triclinic Cl₅Ga₃O [No. 2] by r2SCAN -> bulk modulus 7 GPa
trigonal O₁₃Sb₃Si₂SrTl [No. 162] by rev-vdW-DF2 -> formation energy -2.07 eV per atom
CO₂-III by rev-vdW-DF2 -> density 1.64 g/cm³, energy above competing phases 7 meV/atom; vs lab value: CO2 (cubic, Pa-3): density = 1.56 g/cm³ (194 K)
monoclinic NO₁₅W₆ [No. 10] by r2SCAN, from the optical spectrum -> plasma energy of the free electrons 3.50 eV
WMoSe2S2 [Pmma], (100) surface by r2SCAN+rVV10 -> ionization energy 5.42 eV
Mg3VO4 [Pm-3m], temperature: 300 by r2SCAN+U (remark: without scattering by spins) -> lattice thermal conductivity in its best direction at 300 K by the Boltzmann equation in r2SCAN+U 44.74 W/(m K), mean lattice thermal conductivity with one isotope of each element at 300 K by the Boltzmann equation in r2SCAN+U 47.04 W/(m K), lattice thermal conductivity along a at 300 K by the Boltzmann equation in r2SCAN+U 44.74 W/(m K), lattice thermal conductivity along b at 300 K by the Boltzmann equation in r2SCAN+U 44.74 W/(m K), lattice thermal conductivity along c at 300 K by the Boltzmann equation in r2SCAN+U 44.74 W/(m K)
trigonal ordered Na₀.₂₅Li₂.₇₅P [No. 156] by r2SCAN+rVV10 -> bulk modulus 40 GPa
rhombohedral B₆Ba₆LaO₁₈Y [No. 148] by r2SCAN -> bulk modulus 71 GPa
cubic Li-Pd-Be compound LiPdBe₄(2 1 1) surface [No. 216] by r2SCAN -> surface energy 2.01 J/m²
tetragonal GeN₄NbSc [No. 76] by a learned potential, harmonic, on a structure that the potential relaxed and DFT didn't -> lowest optical phonon at Γ (negative if imaginary) by a learned potential 105 cm⁻¹, highest phonon at Γ without the LO shift by a learned potential 836 cm⁻¹, lowest phonon among the waves that double the cell (negative if imaginary) by a learned potential 88 cm⁻¹, most imaginary phonon (negative, or 0 if there is none) by a learned potential 0 cm⁻¹, top of the phonon spectrum by a learned potential 837 cm⁻¹, mean phonon frequency by a learned potential 420 cm⁻¹
Zn2Pt2SnO8 [P43212] by HSE06 -> theoretical band gap 3.07 eV
tetragonal thallium indium fluoride TlIn₃F₆ [No. 123] by r2SCAN+rVV10 -> magnetic moment 0.00 μB per atom
cubic La-Rh-Bi compound La₁₂Rh₆Bi [No. 204] by r2SCAN -> density 7.31 g/cm³, energy above competing phases 24 meV/atom, cohesive energy 5.01 eV/atom, states at Fermi level 0.57 per eV per atom
rhombohedral magnesium vanadium oxide Mg₃V₂O₈ [No. 166], temperature: 300 by Boltzmann equation in r2SCAN -> mean lattice thermal conductivity in r2SCAN at 300 K 9.1 W/(m K), lattice thermal conductivity in its worst direction at 300 K by the Boltzmann equation in r2SCAN 8.46 W/(m K), ratio of the best direction's lattice thermal conductivity to the worst's at 300 K by the Boltzmann equation in r2SCAN 1.22, mean width of the phonons, as a share of their frequency, at 300 K by the Boltzmann equation in r2SCAN 1.50 %, share of the lattice thermal conductivity that is tunnelling between modes at 300 K by the Boltzmann equation in r2SCAN 5.38 %
InSbSe [Pnma] by HSE06 -> theoretical least direct gap 1.43 eV
tetragonal scandium tungsten oxide Sc₂WO₆ [No. 136] by r2SCAN+U -> bulk modulus 202 GPa
tetragonal Cu₂GeMgTe₄ [No. 121] by r2SCAN -> bulk modulus 50 GPa
cubic magnesium tin sulfide MgSn₂S₄ [No. 227] by r2SCAN+rVV10, for the best-conducting or the mean polarisation -> energy of the lowest plasmon for the best-conducting or the mean polarisation 1.21 eV
SrSc2S4 [Pnma] by r2SCAN+rVV10 -> bulk modulus 78 GPa
tetragonal titanium molybdenum carbide Ti₄MoC₅ [No. 87] by PBEsol -> shear modulus 212 GPa, Young's modulus 512 GPa
β-KSiH3 [Pnma] by HSE06 -> theoretical band gap 3.23 eV
trigonal SbTe [No. 164] by r2SCAN+rVV10 -> shear modulus 22 GPa, Young's modulus 53 GPa
triclinic lutetium copper oxide Lu₃CuO₆ [No. 2] by Boltzmann equation in r2SCAN+U -> share of the lattice thermal conductivity that is tunnelling between modes at 300 K by the Boltzmann equation in r2SCAN+U 4.21 %, mean width of the phonons, as a share of their frequency, in r2SCAN+U at 300 K 2.7 %, mean lattice thermal conductivity in r2SCAN+U at 300 K 7.66 W/(m K)
Sb4Te4SeS [R-3m] by HSE06 -> theoretical band gap 0.40 eV